- ScHf2Sb (space group I-4), (001) surface: DFT-r2SCAN surface energy σ 1.48 J/m²
- Sc2MgHf (space group P4/mmm): r2SCAN+rVV10 B_0 64 GPa
- Sc3PdSi3 (space group Pnma): DFT-r2SCAN (remark: the magnetic order is undecided) largest atomic magnetic moment 0.06 μB, magnetisation μ_0M 0.02 T, magnitude of the spin polarisation P at the Fermi energy 1 %, E(lowest non-FM order) − E(FM) 1 meV per magnetic atom
- Hf15PdSi16 (space group Cm), dilute Pd impurity: DFT-r2SCAN (remark: with the Pd on Si) dopant solution energy -0.37 eV, dopant ΔH_sol at saturation 0.86 eV, solute misfit volume ΔV 6.4 Å^3, solute-vacancy binding energy -0.46 eV
- Ag2GeSeS2 (space group Cmc21): DFT-PBEsol mean surface energy of the equilibrium morphology 0.25 J/m², surface area fraction of the dominant form on the equilibrium crystal shape 38 %, flatness of the Wulff polyhedron 1.3, formation energy of a 5 nm nanoparticle -0.155 eV per atom
- Ag2HgSiSeS3 (space group Cm): DFT-r2SCAN G-modulus 16 GPa, Young's modulus 43 GPa
- GdPdZn (space group P-62m): DFT-r2SCAN B_0 93 GPa
- BaTbAgS3 (space group C2/m): derived from a search for surface states (r2SCAN) (remark: 4f levels left out) fraction of the bulk semilocal band gap retained at the surface 100 %
- BTe (space group P63/mmc): optB86b-vdW cell volume per atom 20.8 Å^3/atom
- Nb8W (space group I4/mmm): DFT-r2SCAN magnetic moment 0.00 μ_B/atom
- Cu4CdZnSn2S8 (space group P-42m): DFT-HSE06 E_f -0.56 eV per atom
- Y8Al7VO24 (space group P-1): r2SCAN0 mass per unit volume 5.46 g/cm^3, formation energy ΔE_cp relative to the most competing phases 5 meV/atom